bilayer of boron phosphide on MoSSe (S-Mo-Se from the bottom) sliding from AbA Bc to AbA Ca stacking, stacking listed bottom to top, anions in uppercase, layers strained to a common in-plane lattice constant by rev-vdW-DF2 (remark: not checked against measurements; only one of the two stackings is stable, so it can't switch) -> change in the vacuum-to-vacuum electric potential difference, top minus bottom 21.2 mV, switchable 2D polarisation (half the magnitude of the change in vertical dipole per unit area) 0.094 pC/m
bilayer of H-MoSTe (S-Mo-Te from the bottom) sliding from AbA BcB to AbA CaC stacking, stacking listed bottom to top, anions in uppercase by LDA (remark: not checked against measurements; rough, as the gap is nearly or fully closed) -> change in the vacuum-to-vacuum electric potential difference, top minus bottom 132.5 mV, switchable 2D polarisation (half the magnitude of the change in vertical dipole per unit area) 0.587 pC/m, interlayer sliding barrier, starting from the AbA BcB stacking 36.00 meV per unit cell, sliding barrier per area (out of AbA BcB stacking) 3.836 meV/Å², energy barrier along the sliding pathway from the AbA CaC-stacked structure 10.67 meV per unit cell, peak interlayer shear stress (out of AbA BcB stacking) 926 MPa
a bilayer of boron phosphide on WSSe (S-W-Se from the bottom) sliding from AbA Ba to AbA Cb stacking, sites lettered from the bottom, anions in capitals, strained to a common lattice by HSE06-D3(BJ) on r2SCAN+rVV10 geometries (remark: not checked against measurements) -> change in the vacuum-to-vacuum electric potential difference, top minus bottom 93.5 mV, switchable 2D polarisation (half the magnitude of the change in vertical dipole per unit area) 0.414 pC/m
parallel bilayer of GaSe-type AlSe on ZrS2 sliding from AbC AbbA to AbC BccB stacking, stacking listed bottom to top, anions in uppercase, layers strained to a common in-plane lattice constant by HSE06-D3(BJ) on r2SCAN+rVV10 geometries (remark: not checked against measurements) -> change in the vacuum-to-vacuum electric potential difference, top minus bottom -13.0 mV, switchable 2D polarisation (half the magnitude of the change in vertical dipole per unit area) 0.058 pC/m
a bilayer of GaSe-type Ga2SeTe (Se-Ga-Ga-Te from the bottom) on SnSe2 sliding from AbC AccA to AbC BaaB stacking, sites lettered from the bottom, anions in capitals, strained to a common lattice by HSE06-D3(BJ) on r2SCAN+rVV10 geometries (remark: not checked against measurements) -> change in the vacuum-to-vacuum electric potential difference, top minus bottom -51.2 mV, switchable 2D polarisation (half the magnitude of the change in vertical dipole per unit area) 0.227 pC/m
a parallel bilayer of MgCl2 on SnS2 sliding from AbC AbC to AbC BcA stacking, sites lettered from the bottom, anions in capitals, strained to a common lattice by HSE06-D3(BJ) on r2SCAN+rVV10 geometries (remark: not checked against measurements) -> change in the vacuum-to-vacuum electric potential difference, top minus bottom -15.8 mV, switchable 2D polarisation (half the magnitude of the change in vertical dipole per unit area) 0.070 pC/m